First-principles data

1. dissociation of adsorbed N₂H₄ into NH₂NH* and H* on Ru(101̄5) bearing 2.2 trimethylenemethane per nm², 1.35 nm² cell, tmm: trimethylenemethane: RPBE//rev-vdW-DF2 (remark: the layer has a lower arrangement that the search missed; counts from the reactant's rearranged layer; the search may have missed a lower arrangement of the layer; any barrier to entering the layer is left out) TS energy vs. gas-phase reactant -0.24 eV